Computed values

formula, space group, functional, remark, result
SrCuFe2F8, Cmmm, PET-OMat-S (machine-learned potential), doubtful: it relaxed to a cell whose proportions differ from the given one's by over 8%, Γ-point frequency of the computational cell's topmost phonon branch 422.3 1/cm
Co2NiPt3Cu8, C2, MACE-MPA-0 (machine-learned potential), -, Γ-point frequency of the computational cell's topmost phonon branch 227.0 1/cm; excess enthalpy over a mechanical mixture of Immm CoPt2Cu4 and Immm CoNi2Cu4 2.119 meV/atom
zinc-blende CuCl, F-43m, SevenNet-0 (machine-learned potential), -, Γ-point frequency of the computational cell's topmost phonon branch 249.3 1/cm
K4Pd2TeSe3, Cm, MACE-MPA-0 (machine-learned potential), -, Γ-point frequency of the computational cell's topmost phonon branch 210.7 1/cm; excess enthalpy over a mechanical mixture of Cmc21 K2PdSe2 and Cmc21 K2PdTe2 10.58 meV/atom
Y3AsP2O12, C222, MACE-MPA-0 (machine-learned potential), -, Γ-point frequency of the computational cell's topmost phonon branch 1066 1/cm
Pb6Sn4S6TeSe3, Cm, PET-MAD-S 1.6 (machine-learned potential), -, Γ-point frequency of the computational cell's topmost phonon branch 239.9 1/cm; excess enthalpy over a mechanical mixture of R3m Pb3Sn2S3Se2 and R3m Pb3Sn2S3Te2 3.071 meV/atom
W2Co3CuNi2, C2, EAM (force field), -, Γ-point frequency of the computational cell's topmost phonon branch 350.9 1/cm; excess enthalpy over a mechanical mixture of R32 W2Co3Ni3 and R32 W2Co3Cu3 -1.029 meV/atom
Ca2La2AlGaS8, Pm, SevenNet-l3i5 (machine-learned potential), -, Γ-point frequency of the computational cell's topmost phonon branch 467.5 1/cm
In2SnGeGa2Te6, Amm2, PET-OMAD-S (machine-learned potential), -, Γ-point frequency of the computational cell's topmost phonon branch 131.8 1/cm; excess enthalpy over a mechanical mixture of I4mm InGeGaTe3 and I4mm InSnGaTe3 2.440 meV/atom
V2Cr2Al5, Immm, PET-OMat-S (machine-learned potential), -, Γ-point frequency of the computational cell's topmost phonon branch 372.2 1/cm
In2Sb4O8BrCl, I4/mmm, SevenNet-l3i5 (machine-learned potential), -, Γ-point frequency of the computational cell's topmost phonon branch 516.3 1/cm
Cs2SrSnGeSe4, Cm, SevenNet-0 (machine-learned potential), -, Γ-point frequency of the computational cell's topmost phonon branch 202.5 1/cm; excess enthalpy over a mechanical mixture of C2/m Cs2SrSn2Se4 and C2/m Cs2SrGe2Se4 2.446 meV/atom
Pb2AlBiO6, Fm-3m, BLYP+D3(BJ), -, Γ-point frequency of the computational cell's topmost phonon branch 659.2 1/cm
ZnCdTaN3, C2/m, PBEsol, -, Γ-point frequency of the computational cell's topmost phonon branch 673.9 1/cm
Ba4Ag8SnBiAs6, I-42m, PET-MAD-S 1.6 (machine-learned potential), -, Γ-point frequency of the computational cell's topmost phonon branch 185.0 1/cm; excess enthalpy over a mechanical mixture of P-4m2 Ba2Ag4BiAs3 and P-4m2 Ba2Ag4SnAs3 -1.042 meV/atom
CaNbVO6, Cm, PET-MAD-S 1.6+D3(BJ) (machine-learned potential), -, Γ-point frequency of the computational cell's topmost phonon branch 879.9 1/cm
Cd8S3O2SeTe2, Pmm2, SevenNet-0 (machine-learned potential), -, Γ-point frequency of the computational cell's topmost phonon branch 333.4 1/cm
Pb6S2Te3Se, Cm, r²SCAN, -, Γ-point frequency of the computational cell's topmost phonon branch 186.4 1/cm; excess enthalpy over a mechanical mixture of P-3m1 Pb3STe2 and P-3m1 Pb3SSe2 5.536 meV/atom
AsPSe3, C2/m, PET-OMat-S+D3(BJ) (machine-learned potential), -, Γ-point frequency of the computational cell's topmost phonon branch 373.4 1/cm
Rb6Li2Ag4Bi3Sb, Cm, MACE-MPA-0 (machine-learned potential), doubtful: it relaxed to a cell whose proportions differ from the given one's by over 8%, Γ-point frequency of the computational cell's topmost phonon branch 210.4 1/cm; excess enthalpy over a mechanical mixture of Pm Rb3LiAg2Bi2 and Pm Rb3LiAg2Sb2 0.450 meV/atom
SrSbO3, R3, MACE-MPA-0+D3(BJ) (machine-learned potential), -, Γ-point frequency of the computational cell's topmost phonon branch 666.4 1/cm
Hf7Ti5N16, Pm, PET-OMAD-S+D3(BJ) (machine-learned potential), -, Γ-point frequency of the computational cell's topmost phonon branch 823.9 1/cm
Cs4Li4SeS3, Cm, PET-MAD-S 1.6 (machine-learned potential), -, Γ-point frequency of the computational cell's topmost phonon branch 663.8 1/cm
KAg3ZrSe2S2, Cmm2, MACE-MPA-0+D3(BJ) (machine-learned potential), -, Γ-point frequency of the computational cell's topmost phonon branch 378.2 1/cm; excess enthalpy over a mechanical mixture of P-43m KAg3ZrSe4 and P-43m KAg3ZrS4 -26.29 meV/atom